Compound & Symmetry & System & Theory & Remark & Substitution energy E_sub [eV] \\
\hline
Mg2Zn4Se3Te3 & Cm & I substituting for Te (next to 4 Zn), 1 in 9 & r²SCAN & doubtful & 1.37 \\
2H-WTe2 & P63/mmc, #194 & substitutional Sn on the Te site (SnTe), substitution level 1/16 & r²SCAN+rVV10 & - & 2.39 \\
In3Al3As4Sb2 & P2 & Zn substituting for In (next to 2 As and 2 Sb), 1 in 6 & rVV10 & doubtful: it includes the strain energy of another functional's geometry & 0.29 \\
Nb5BSi3 & P63/mcm, #193 & substitutional Ga on the B site (GaB), substitution level 1/4 & OFR2 & doubtful: it includes the strain energy of another functional's geometry & 2.00 \\
MgV2O4 & I41/amd, #141 & substitutional Co on the vanadium site (Co_V), substitution level 1/8 & GGA-PBEsol & - & 3.05 \\
SrPt2Cd4 & P42/mnm, #136 & substitutional Ir on the Pt site (IrPt), substitution level 1/8 & GGA-PBEsol & - & 1.42 \\
LaPt6Ge3Si & P-6m2 & Al substituting for Pt (11-fold site), 1 in 18 & r²SCAN & - & 0.75 \\
HfSn3S2Se6 & P2/m & Cl substituting for S, 1 in 4 & vdW-DF2 & doubtful: it includes the strain energy of another functional's geometry & -1.21 \\
Sc3In2AlN6 & P2/m, #10 & substitutional Pb on the In site (PbIn), substitution level 1/4 & r²SCAN & - & 2.65 \\
MoAl5 & P6322, #182 & substitutional W on the Mo site (WMo), substitution level 1/6 & MS-B86bl & doubtful: it includes the strain energy of another functional's geometry & 0.50 \\
HfSnS2Te2 & P3m1 & As substituting for Te (site 4 of 4), 1 in 12 & HSE06+D3(BJ) & doubtful: it includes the strain energy of another functional's geometry & 0.92 \\
SrCaAl4O8 & Imm2, #44 & substitutional F on the O site (FO) (site 1 of 3), substitution level 1/24 & SevenNet-0 (machine-learned potential) & - & 0.63 \\
Cu3AsS4 & P-43m, #215 & substitutional Bi on the As site (BiAs), substitution level 1/4 & r²SCAN & - & -0.14 \\
SrAuSbSe3 & P21/m & Na substituting for Sr, 1 in 4 & MACE-MPA-0 (machine-learned potential) & - & 2.12 \\
Cu3Au-type NbIr3 & - & substitutional Sb on the Ir site (SbIr), substitution level 1/24 & PET-OMAD-S (machine-learned potential) & - & 1.67 \\
Pd4In3 & R-3, #148 & substitutional Ag on the In site (AgIn), substitution level 1/12 & GGA-PBEsol & - & 0.81 \\
La2Pd3AuSb4 & C222 & As substituting for Sb (site 2 of 3), 1 in 12 & r²SCAN & - & -0.16 \\
Nb7Au & P4/mmm, #123 & substitutional Ti on the Nb site (TiNb) (site 3 of 3), substitution level 1/28 & GGA-PBEsol & - & -0.24 \\
Pd2Si & P31m & Cu substituting for Pd (4-fold site), 1 in 18 & PET-OMat-S (machine-learned potential) & - & 0.93 \\
Rb2ThSnS4 & P2/m, #10 & substitutional Na on the Rb site (NaRb) (site 2 of 2), substitution level 1/8 & GGA-PBEsol & - & 0.59 \\
stannite-type Cu2HgGeS4 & - & substitutional Se on the S site (SeS), substitution level 1/16 & GGA-PBEsol & - & 0.27 \\
Ag2HgSiS4 & Pmn21, #31 & substitutional Ga on the Hg site (GaHg), substitution level 1/4 & r²SCAN+rVV10+SOC & doubtful: it includes the strain energy of another functional's geometry & -0.22 \\
Sc3VRu4 & P4/mmm, #123 & substitutional Mg on the Sc site (Mg_Sc) (14-fold site), substitution level 1/12 & r²SCAN & - & 1.36 \\
BaMgLa2O5 & Immm & Cs substituting for Ba, 1 in 5 & r²SCAN & - & 4.26 \\
Sn2Ge2SSe7 & P1, #1 & substitutional Cl on the Se site (ClSe) (site 6 of 7), substitution level 1/14 & r²SCAN+D3(BJ) & - & -0.97 \\
TaP & I41md, #109 & substitutional N on the P site (NP), substitution level 1/18 & r²SCAN+rVV10 & - & 1.11 \\
ZrNi4Ga & F-43m, #216 & substitutional Cd on the Ga site (CdGa), substitution level 1/4 & optB88-vdW & doubtful: it includes the strain energy of another functional's geometry & 0.32 \\
Ru2Si & Pnma, #62 & substitutional Ag on the Si site (AgSi), substitution level 1/8 & revTPSS & doubtful: it includes the strain energy of another functional's geometry & 4.25 \\
BaPd2P4 & I4/mmm, #139 & substitutional S on the P site (SP), substitution level 1/16 & r²SCAN+D3(BJ) & - & 0.41 \\
Ta5S8 & - & substitutional Mo on the Ta site (MoTa) (site 1 of 3) in a sheet, substitution level 1/10 & r²SCAN & - & 0.60 \\
NaCdVO4 & Cmcm, #63 & substitutional S on the O site (S_O) (2-fold site), substitution level 1/16 & HSE & - & 2.33 \\
K3NaCu2P2 & Pm & Rb substituting for K (site 2 of 3), 1 in 12 & HSE & doubtful: it includes the strain energy of another functional's geometry & 0.21 \\